Formula & Symmetry & System & Functional & Remark & Result \\
\hline
α-quartz SiO$_2$ & P3$_2$21 & F interstitial defect next to N replacing O & HSE & N_O–F_i can rearrange into a lower defect & (+/0) charge transition level above the VBM 1.68 eV; donor ionization energy (+/0) 6.10 eV; acceptor ionization energy (0/−) 4.52 eV; (0/−) charge transition level below the CBM 3.26 eV; (−/2−) charge transition level above the VBM 5.07 eV; (−/2−) charge transition level below the CBM 2.72 eV \\
La2MgNiO6 & R-3 & Cr on Ni's site & r2SCAN with HSE06 band edges & Its formation energy is below zero at every Fermi level, so either the crystal takes up this defect in bulk, or a competing phase that would limit it isn't listed & (2+/+) charge transition level above the VBM 0.94 eV; (2+/+) charge transition level below the CBM 1.74 eV; (+/0) charge transition level above the VBM 1.45 eV; donor ionization energy (+/0) 1.22 eV; acceptor ionization energy (0/−) 2.27 eV; (0/−) charge transition level below the CBM 0.41 eV \\
HgAg$_4$Ge$_2$S$_7$ & Cc & Hg antisite on the Ge site, site 4a at 0.35 0.33 0.78 & HSE & - & (+/0) charge transition level above the VBM 0.26 eV; donor ionization energy (+/0) 1.37 eV; (0/2−) charge transition level above the VBM 0.63 eV; (0/2−) charge transition level below the CBM 0.99 eV \\
hexagonal WSi2 & P6222 & interstitial H & HSE & - & (+/0) charge transition level above the VBM 0.44 eV; donor ionization energy (+/0) 0.00 eV \\
Sr2RhTaO6 & I4/m & V on Rh's site & r2SCAN with HSE06 band edges & - & (2+/+) charge transition level above the VBM 1.17 eV; (2+/+) charge transition level below the CBM 1.85 eV; (+/0) charge transition level above the VBM 1.73 eV; donor ionization energy (+/0) 1.29 eV; acceptor ionization energy (0/−) 2.61 eV; (0/−) charge transition level below the CBM 0.41 eV \\
wurtzite ZnTe & - & Zn antisite on the Te site & r2SCAN+rVV10 with HSE06 band edges & - & (−/2−) charge transition level above the VBM 1.72 eV; (−/2−) charge transition level below the CBM 0.62 eV \\
Bi3SbO7 & P-1 & F on O's site, site 2i at 0.47 0.38 0.18 & r2SCAN with HSE06 band edges & - & (+/−) charge transition level above the VBM 2.92 eV; (+/−) charge transition level below the CBM 0.61 eV \\
4H-SiC & - & Sc replacing Si next to a C antisite on the Si site & r²SCAN & - & (+/0) charge transition level above the VBM -0.21 eV; acceptor ionization energy (0/−) 0.88 eV \\
TlGeS$_2$ & Pnma & F replacing S, site 4c at 0.01 0.25 0.92 & r2SCAN+rVV10 with HSE06 band edges & - & (+/−) charge transition level above the VBM 1.22 eV; (+/−) charge transition level below the CBM 0.89 eV \\
MgBaAsF & P4/nmm & As vacancy defect & r2SCAN with HSE06 band edges & further charges may be stable & (2+/+) charge transition level above the VBM 0.55 eV; (2+/+) charge transition level below the CBM 1.65 eV; (+/0) charge transition level above the VBM 1.94 eV; donor ionization energy (+/0) 0.26 eV \\
LiZn(CO$_3$)(OH) & Pmn2$_1$ & native O interstitial & r2SCAN with HSE06 band edges & - & (+/0) charge transition level above the VBM 1.24 eV; donor ionization energy (+/0) 4.68 eV; acceptor ionization energy (0/−) 2.72 eV; (0/−) charge transition level below the CBM 3.20 eV; (−/2−) charge transition level above the VBM 3.25 eV; (−/2−) charge transition level below the CBM 2.68 eV \\
bismuth gallium oxide (Bi$_3$Ga$_5$O$_{12}$) & Ia$\bar{3}$d & Bi antisite on the Ga site, site 16a at 0 0 0 & HSE & further charges may be stable & (2+/0) charge transition level above the VBM 1.45 eV; (2+/0) charge transition level below the CBM 2.96 eV \\
Ca2VO4Cl & Pbcm & Ca vacancy, site 4d at 0.36 0.53 0.25 & r2SCAN with HSE06 band edges & - & (−/2−) charge transition level above the VBM 1.96 eV; (−/2−) charge transition level below the CBM 2.97 eV \\
FeAsS & P21/c & N on S's site & r2SCAN with HSE06 band edges & further charges may be stable & (2+/+) charge transition level above the VBM 0.51 eV; (2+/+) charge transition level below the CBM 0.78 eV; (+/0) charge transition level above the VBM 0.55 eV; donor ionization energy (+/0) 0.73 eV; acceptor ionization energy (0/−) 0.75 eV; (0/−) charge transition level below the CBM 0.53 eV \\
strontium zirconium titanium oxide (Sr$_4$Zr$_3$TiO$_{12}$) & P$\bar{1}$ & Al replacing Ti & r2SCAN with HSE06 band edges & further charges may be stable & acceptor ionization energy (0/−) 0.98 eV; (0/−) charge transition level below the CBM 3.26 eV \\
strontium silver phosphide (SrAgP) & P6$_3$/mmc & C replacing P & r2SCAN with HSE06 band edges & - & acceptor ionization energy (0/−) 0.01 eV; (0/−) charge transition level below the CBM 0.88 eV \\
BaSi$_4$O$_9$ & P$\bar{6}$c2 & C replacing O, site 6k at 0.4 0.26 0.25 & HSE & further charges may be stable & (4+/2+) charge transition level above the VBM 1.73 eV; (4+/2+) charge transition level below the CBM 4.46 eV; (2+/0) charge transition level above the VBM 2.02 eV; (2+/0) charge transition level below the CBM 4.17 eV; acceptor ionization energy (0/−) 2.93 eV; (0/−) charge transition level below the CBM 3.26 eV \\
strontium titanium oxide (SrTiO$_3$) & R$\bar{3}$c & native Sr interstitial & HSE & By its imaginary polar vibration the perfect crystal would distort at 0 K, and these numbers are for the undistorted form & (2+/+) charge transition level above the VBM 3.40 eV; (2+/+) charge transition level below the CBM 0.00 eV; (+/0) charge transition level above the VBM 3.40 eV; donor ionization energy (+/0) 0.00 eV \\
Li2CdSnS4 & Pmn21 & Sn vacancy & r2SCAN with HSE06 band edges & further charges may be stable & (2+/+) charge transition level above the VBM 1.44 eV; (2+/+) charge transition level below the CBM 1.62 eV; (+/0) charge transition level above the VBM 1.68 eV; donor ionization energy (+/0) 1.39 eV; (0/2−) charge transition level above the VBM 2.44 eV; (0/2−) charge transition level below the CBM 0.63 eV \\
A-La$_2$O$_3$ & - & La vacancy defect & HSE & the host may rearrange around v_La(-1) & (−/3−) charge transition level above the VBM 1.54 eV; (−/3−) charge transition level below the CBM 3.77 eV \\
mercury zinc selenide (HgZnSe$_2$) & I$\bar{4}$2d & N replacing Se & HSE & further charges may be stable & (+/−) charge transition level above the VBM 0.14 eV; (+/−) charge transition level below the CBM 0.86 eV \\
hafnium titanium oxide (Hf$_3$TiO$_8$) & I$\bar{4}$2m & Cl replacing O, site 8i at 0.22 0.22 0.41 & r2SCAN with HSE06 band edges & - & (+/0) charge transition level above the VBM 4.29 eV; donor ionization energy (+/0) 0.87 eV \\
Ca$_4$AsPO & I4mm & Ca vacancy defect, site 4b at 0 0.5 0.17 & HSE & - & (−/2−) charge transition level above the VBM 0.06 eV; (−/2−) charge transition level below the CBM 1.97 eV \\
ScLi$_2$IO$_6$ & R3 & native O interstitial & r2SCAN with HSE06 band edges & - & (2+/+) charge transition level above the VBM 1.32 eV; (2+/+) charge transition level below the CBM 3.34 eV; (+/0) charge transition level above the VBM 1.50 eV; donor ionization energy (+/0) 3.17 eV; (0/2−) charge transition level above the VBM 3.49 eV; (0/2−) charge transition level below the CBM 1.17 eV \\